Calculated properties

According to r2SCAN on HSE06 geometries, a nitrogen monovacancy complexed with a boron monovacancy (V_N–V_B) in c-boron nitride (charge +1, spin 1/2, about Cs symmetry, nucleus: B with 4 N at 1.47 to 1.60 Å, 3.06 Å from the atom with the most spin, mean of 2 alike) (remark: in a test radical the isotropic part was over 25% off the all-electron value) has a ¹¹B Fermi contact term A_iso of -4.90 MHz and a dipolar hyperfine coupling T of ¹¹B (A∥ = a_iso + 2T) of 0.76 MHz.

According to PBEsol on HSE06 geometries, boron on the carbon site complexed with boron on the carbon site (B_C–B_C) in 4H-silicon carbide (4H polytype, charge +1, spin 1/2, on the quasi-cubic site of C and the quasi-cubic site of C, about C1 symmetry, nucleus: B with 4 Si at 1.94 to 2.12 Å, part of the defect and with the most spin) (remark: probably depends on the cell's size) has a ¹¹B Fermi contact term A_iso of 6.06 MHz, a dipolar hyperfine coupling T of ¹¹B (A∥ = a_iso + 2T) of 6.66 MHz, a ¹¹B nuclear quadrupole coupling eQV_zz/h of 2.46 MHz and a local spin population from Voronoi analysis of 0.093 electrons.

At the r2SCAN on HSE06 geometries level, boron on the silicon site complexed with arsenic on the silicon site (B_Si–As_Si) in α-quartz silicon dioxide (charge +1, spin 1/2, about C1 symmetry, nucleus: B with 4 O at 1.38 to 1.51 Å, part of the defect, 1.49 Å from the atom with the most spin) (remark: HSE06, which gave the structure, may spread the hole too far; in a test radical the isotropic part was over 25% off the all-electron value) shows a ¹¹B Fermi contact term A_iso of -20.3 MHz and a dipolar hyperfine coupling T of ¹¹B (A∥ = a_iso + 2T) of -2.28 MHz.